DFT results

When tetragonal CaAu<sub>2</sub>F<sub>12</sub> (P-4m2) is calculated with r2SCAN+rVV10, the avg. Bader vol. (Ca) is 12.3 Å3, the avg. Bader vol. (Au) is 11.6 Å3 and the avg. Bader vol. (F) is 14.5 Å3. We ran r2SCAN meta-GGA on tetragonal Rh<sub>2</sub>CdGa (P4/mmm) and found that its avg. Bader vol. (Rh) is 16.8 Å3, its avg. Bader vol. (Cd) is 15.1 Å3 and its avg. Bader vol. (Ga) is 10.8 Å3. We ran r2SCAN+rVV10 on triclinic C<sub>18</sub>H<sub>13</sub>BrN<sub>2</sub>O (P-1) and found that its avg. Bader vol. (C) is 10.3 Å3, its avg. Bader vol. (H) is 6.0 Å3, its avg. Bader vol. (O) is 13.5 Å3, its avg. Bader vol. (N) is 19.4 Å3 and its avg. Bader vol. (Br) is 37.2 Å3. We ran r2SCAN meta-GGA on hexagonal DyNiSn (P-62m) and found that its avg. Bader vol. (Dy) is 16.8 Å3, its avg. Bader vol. (Ni) is 18.2 Å3 and its avg. Bader vol. (Sn) is 23.9 Å3. We ran r2SCAN meta-GGA on monoclinic Ce<sub>3</sub>As<sub>2</sub>N<sub>2</sub> (C2/m) and found that its avg. Bader vol. (Ce) is 18.8 Å3, its avg. Bader vol. (As) is 30.9 Å3 and its avg. Bader vol. (N) is 13.8 Å3. When hexagonal VPd<sub>3</sub> (P6<sub>3</sub>/mmc) is calculated with r2SCAN meta-GGA, the avg. Bader vol. (V) is 10.0 Å3 and the avg. Bader vol. (Pd) is 16.0 Å3. When tetragonal LaAg<sub>6</sub>Ga<sub>2</sub> (P4/mmm) is calculated with r2SCAN meta-GGA, the avg. Bader vol. (La) is 23.3 Å3, the avg. Bader vol. (Ag) is 19.0 Å3 and the avg. Bader vol. (Ga) is 18.7 Å3. We ran r2SCAN meta-GGA on tetragonal Mg<sub>4</sub>IrPd<sub>3</sub> (P4/mmm) and found that its avg. Bader vol. (Mg) is 5.3 Å3, its avg. Bader vol. (Ir) is 28.8 Å3 and its avg. Bader vol. (Pd) is 24.3 Å3.